We ran PBEsol on rescaled r²SCAN geometries on an interstitial hydrogen atom in TiSi (Pnma) (energetically preferred site, H with 4 Ti and 4 Si neighbors, referenced to H₂ gas) (remark: not checked against measurements) and found that its E_sol (no ZPE) is -0.01 eV and its solution energy including r2SCAN zero-point energy is 0.03 eV. When F at a vacancy trap on the Si sublattice of CoSi (P2₁3) (F coordinated by 6 Co and 3 Si, vacancy formation energy included, F from HF releasing H₂, removed Si referenced to elemental Si) is calculated with r2SCAN meta-GGA (remark: not checked against measurements), the E_sol (no ZPE) is 5.03 eV and the E_sol (with ZPE) is 4.95 eV. When one Kr atom in amorphous SiOCN network in which 11% of the atoms are hydrogen (simulation cell Si₄₀O₄₀N₁₈C₁₀H₁₄) (most favorable site in one cell, center to nearest glass atom 2.8 Å before insertion, shortest contact after insertion 2.80 Å for Kr–H) is calculated with r²SCAN on r²SCAN+rVV10 geometries (remark: not checked against measurements; the glass is a bond-switching model), the dissolution energy (referenced to the free gas, negative if favorable) is -0.07 eV. We ran PBEsol on r²SCAN geometries on gold incorporated on the nitrogen sublattice in Mo₂N (I4₁/amd) (chemical potentials bounded by the elemental phases or spontaneous vacancy formation, competing compounds not considered) (remark: not checked against measurements; the host's order may not be its lowest; the perfect host can distort, which makes this less sure) and found that its E_sol(Au), Mo-rich, μ_Au = E_bulk(Au) is 6.94 eV and its E_sol(Au), N-rich, μ_Au = E_bulk(Au) is 7.53 eV. When a single interstitial In atom in a-Ta₂O₅ (charge +3, Fermi level at the gap centre, ⟨lowest-energy site⟩ averaged over the simulation cells) is calculated with DD-PBE0 on r²SCAN geometries (remark: not checked against measurements; a learned potential made the glass), the solution energy referenced to the isolated In atom is -4.10 eV. We ran r²SCAN on rescaled RPBE geometries on interstitial N in Ni (Fm-3m) (ferromagnetic, most stable site, N next to 6 Ni, N taken from N2 gas) (remark: the same calculation in RPBE missed its lab check on heats of solution; this functional tends to overestimate metals' moments) and found that its E_sol (no ZPE) is 1.14 eV and its ZPE-corrected solution energy (ZPE from RPBE) is 1.16 eV. We ran rev-vdW-DF2 on r²SCAN+rVV10 geometries on one HF molecule in hydrogenated amorphous silicon nitride (a-SiN:H, 20 at.% H, Si₄₄N₆₂H₂₆ supercell) (most favorable site in one cell, center to nearest glass atom 2.1 Å before insertion, shortest contact after insertion 1.70 Å for H–N) (remark: not checked against measurements; the glass is a bond-switching model; for the intact gas, which may also react with the glass) and found that its dissolution energy (referenced to the free gas, negative if favorable) is -0.65 eV. When an interstitial chlorine atom in W (Im-3m) (most stable position, Cl coordination: 4 W, Cl source: Cl₂(g)) is calculated with PBEsol on rescaled r²SCAN geometries (remark: not checked against measurements), the E_sol (no ZPE) is 7.78 eV and the solution energy including r2SCAN zero-point energy is 7.85 eV. We ran RPBE on rescaled r²SCAN geometries on O at a vacancy trap site in Ru (P6₃/mmc) (O coordinated by 3 Ru, vacancy formation energy included, O from H₂O releasing H₂) (remark: not checked against measurements) and found that its E_sol (no ZPE) is 4.07 eV and its solution energy including r2SCAN zero-point energy is 3.86 eV. We ran r²SCAN on r²SCAN+rVV10 geometries on one H2 molecule in a-Si₄O₅N₂ (most favorable site in one cell, center to nearest glass atom 3.17 Å before insertion, shortest contact after insertion 2.89 Å for H–O) (remark: not checked against measurements; a learned potential made the glass) and found that its dissolution energy (referenced to the free gas, negative if favorable) is -0.05 eV. When an extra Cu atom in amorphous GeSe2 (charge +1, Fermi level at mid-gap, mean over cells' lowest sites) is calculated with HSE06 on r²SCAN geometries (remark: not checked against measurements; a learned potential made the glass; the guest binds to a flaw of the glass in some cells; the glass settled further in some cells), the solution energy referenced to the isolated Cu atom is -3.18 eV. When H trapped at a vacancy in Rh (Fm-3m) (H next to 3 Rh, including the vacancy's formation, H taken from H2 gas) is calculated with PBEsol on rescaled r²SCAN geometries (remark: not checked against measurements), the E_sol (no ZPE) is 1.72 eV and the solution energy including r2SCAN zero-point energy is 1.75 eV. We ran PBEsol on r²SCAN geometries on tungsten incorporated on the titanium sublattice in Ti₅Si₃ (P6₃/mcm) (most stable of the symmetry-inequivalent sites, chemical-potential limits from the pure elements or the onset of spontaneous vacancies, other compounds neglected) (remark: not checked against measurements) and found that its E_sol(W), Ti-rich, μ_W = E_bulk(W) is 0.49 eV and its E_sol(W), Si-rich, μ_W = E_bulk(W) is -0.86 eV. We ran optB86b-vdW on r²SCAN geometries on Mo on Ru's site in RuAl (Pm-3m) (remark: not checked against measurements) and found that its defect formation energy of dissolved Mo, chemical potentials fixed by bulk Mo and bulk Ru is 1.19 eV. When a single interstitial Be atom in a-SiO₂ (charge +2, Fermi level at the gap centre, ⟨lowest-energy site⟩ averaged over the simulation cells) is calculated with r²SCAN+rVV10 on r²SCAN geometries (remark: not checked against measurements; a learned potential made the glass), the insertion energy relative to bulk Be is 0.94 eV and the solution energy referenced to the isolated Be atom is -2.94 eV. When a single interstitial Ga atom in a-TaN (inserted into the largest voids, then relaxed, average over sites) is calculated with RPBE on r²SCAN geometries (remark: not checked against measurements; a learned potential made the glass; the glass settled further at some sites), the insertion energy relative to bulk Ga is 1.42 eV. When ruthenium incorporated on the nitrogen sublattice in ZrN (Fm-3m) (chemical potentials bounded by the elemental phases or spontaneous vacancy formation, competing compounds not considered) is calculated with r2SCAN meta-GGA (remark: not checked against measurements), the E_sol(Ru), Zr-rich, μ_Ru = E_bulk(Ru) is 3.58 eV and the E_sol(Ru), N-rich, μ_Ru = E_bulk(Ru) is 5.80 eV. We ran r2SCAN meta-GGA on Co on Ta's site in TaSi2 (P6222) (remark: not checked against measurements) and found that its defect formation energy of dissolved Co, chemical potentials fixed by bulk Co and bulk Ta is 2.34 eV. When an interstitial Ru impurity in carbon-doped silicon oxide (SiCOH) with 2 CH3 per 3 Si (defect charge 0, energetically preferred site of each cell, arithmetic mean over cells) is calculated with r2SCAN meta-GGA (remark: not checked against measurements; the glass is a bond-switching model), the insertion energy relative to bulk Ru is 4.20 eV and the solution energy referenced to the isolated Ru atom is -2.07 eV. When an extra Ga atom in amorphous SiO2 (charge +1, Fermi level at mid-gap, mean over cells' lowest sites) is calculated with r2SCAN meta-GGA (remark: not checked against measurements; a learned potential made the glass), the insertion energy relative to bulk Ga is 1.03 eV and the solution energy referenced to the isolated Ga atom is -1.81 eV. We ran HSE06 on r²SCAN geometries on an extra Cd atom in fluorosilicate glass (SiOF) with 7% F (charge 0, mean over cells' lowest sites) (remark: not checked against measurements; the glass is a bond-switching model) and found that its solution energy referenced to the isolated Cd atom is 0.24 eV. We ran DD-PBE0 on r²SCAN geometries on a single Sb atom inserted into an amorphous SiCN:H network with 39 at.% H (charge -1, Fermi level at the gap centre, ⟨lowest-energy site⟩ averaged over the simulation cells) (remark: not checked against measurements; the glass is a bond-switching model) and found that its solution energy referenced to the isolated Sb atom is -0.62 eV. When Mg on W's site in WC (P-6m2) (rich limits set by the pure elements or spontaneous vacancies, ignoring other compounds) is calculated with PBEsol on r²SCAN geometries (remark: not checked against measurements; may not be converged with the cell's size), the E_sol(Mg), W-rich, μ_Mg = E_bulk(Mg) is 4.22 eV and the E_sol(Mg), C-rich, μ_Mg = E_bulk(Mg) is 3.73 eV. We ran optB86b-vdW on r²SCAN geometries on aluminum incorporated on the titanium sublattice in TiB₂ (P6/mmm) (remark: not checked against measurements; may not be converged with the cell's size) and found that its defect formation energy of dissolved Al, chemical potentials fixed by bulk Al and bulk Ti is 3.38 eV. When gold incorporated on the carbon sublattice in TiC (Fm-3m) is calculated with optB86b-vdW on r²SCAN geometries (remark: not checked against measurements), the dissolution energy of Au with bulk Au and diamond as reference states is 4.80 eV. When one He atom in FSG (SiOF) with 7 at.% F (modeled as Si₃₆F₈O₆₈) (most favorable site in one cell, center to nearest glass atom 2.91 Å before insertion, shortest contact after insertion 2.92 Å for He–O) is calculated with rev-vdW-DF2 on r²SCAN+rVV10 geometries (remark: not checked against measurements; the glass is a bond-switching model), the dissolution energy (referenced to the free gas, negative if favorable) is -0.05 eV. We ran RPBE on rescaled r²SCAN geometries on F at a vacancy trap on the Hf sublattice of HfN (Fm-3m) (F coordinated by 3 Hf and 4 N, vacancy formation energy included, F referenced to F₂ gas and removed Hf to elemental Hf) (remark: not checked against measurements) and found that its E_sol (no ZPE) is 0.26 eV and its solution energy including r2SCAN zero-point energy is 0.32 eV. We ran r2SCAN meta-GGA on copper incorporated on the tantalum sublattice in Ta₂N (P-31m) (remark: not checked against measurements) and found that its defect formation energy of dissolved Cu, chemical potentials fixed by bulk Cu and bulk Ta is 2.52 eV. We ran PBEsol on rescaled r²SCAN geometries on N at a vacancy trap site in V (Im-3m) (N coordination: 5 V, incl. E_f(vacancy), N source: N₂ gas) (remark: not checked against measurements; run without spin, though r2SCAN would give the crystal moments; a site further from the vacancy may bind it more) and found that its E_sol (no ZPE) is -0.58 eV and its solution energy including r2SCAN zero-point energy is -0.55 eV. We ran optB86b-vdW on r²SCAN geometries on Mg on Si's site in NiSi (Pnma) (rich limits set by the pure elements or spontaneous vacancies, ignoring other compounds) (remark: not checked against measurements) and found that its E_sol(Mg), Ni-rich, μ_Mg = E_bulk(Mg) is -0.48 eV and its E_sol(Mg), Si-rich, μ_Mg = E_bulk(Mg) is 0.50 eV. We ran r²SCAN+rVV10 on rescaled r²SCAN geometries on F trapped at a vacancy of Sc in ScAl (Pm-3m) (F next to 2 Al and 3 Sc, including the vacancy's formation, F taken from HF with release of H2, removed Sc referred to the pure element) (remark: not checked against measurements) and found that its E_sol (no ZPE) is 0.59 eV and its solution energy including r2SCAN zero-point energy is 0.52 eV. We ran RPBE on r²SCAN geometries on Si on Ir's site in Ir (Fm-3m) (remark: not checked against measurements) and found that its E_sol(Si) vs. bulk Si is -0.46 eV.